First-principles data

[DFT (r2SCAN)] AcCu2Al5 (space group Immm): density = 5.58 g/cm³, energy above competing phases = -27 meV/atom, cohesive energy = 4.04 eV/atom, states at Fermi level = 0.30 per eV per atom
[r2SCAN+rVV10 with HSE06 band edges] CuBr (110)/hexagonal MoS₂ (0001) stack: valence offset (film less substrate) = 0.205 eV, conduction offset (film less substrate) = 0.946 eV
[r2SCAN with hybrid band edges] GaN/La₂Sn₂O₇ interface (remark: a learned potential made the glass; this method failed a lab check: barrier for electrons): electron barrier = 0.0940 eV
[r2SCAN+rVV10] CaPtF₆ (011̄2)/CuGaS₂ (101): work of separation = 0.503 J/m², shortest distance across = 1.99 Å, interface dipole = 0.216 eV
[r2SCAN+rVV10 with HSE06 band edges] BaSb₂O₆ (101̄1)/Si (110) stack, lattice match 2: valence offset (film less substrate) = -3.72 eV, conduction offset (film less substrate) = 0.0273 eV
[r2SCAN+rVV10 with HSE06 band edges] WS₂ (0001)/Si (100) stack: valence offset (film less substrate) = -0.468 eV, conduction offset (film less substrate) = -0.0801 eV
[r2SCAN+rVV10] PdCoO₂ (0001)/ScTaO₄ (110) (remark: this method failed a lab check: work of separation): work of separation = 1.83 J/m²
[r2SCAN+rVV10] Fe₃Al (111)/hexagonal MoS₂ (0001) (remark: this method failed a lab check: work of separation): work of separation = 1.40 J/m²
[r2SCAN+rVV10 with HSE06 band edges] α-In₂Se₃ monolayer (tetrahedral In down)/HfTe₂ (remark: this method failed a lab check: a barrier's change between two contacts, against spectra): electron barrier = 0.915 eV, hole barrier = 0.623 eV
[r2SCAN+rVV10] trigonal Si₃N₄ (101̄0)/AgCl (100), lattice match 2: work of separation = 1.02 J/m², shortest distance across = 2.07 Å, interface dipole = -0.0833 eV
[r2SCAN+rVV10 with HSE06 band edges] CsCl (110)/GeS (001) stack: valence offset (film less substrate) = -2.17 eV, conduction offset (film less substrate) = 2.73 eV
[r2SCAN+rVV10] TiAl-terminated Ti₃AlC (111) (antiperovskite structure)–Ag (111) interface: work of separation = 2.96 J/m², work of adhesion (at most twice the metal's surface energy) = 2.48 J/m², contact angle = 0 degrees, spacing = 2.40 Å